Simulation summary

Task: estimate the HSE06 hybrid DFT result for tetragonal MgHg4S5 (I-4m2).
Answer: calculated band gap E_g 1.0 eV

Task: estimate the HSE06 hybrid DFT result for triclinic LiCu3ZnSi2S7 (P1).
Answer: calculated band gap E_g 3.0 eV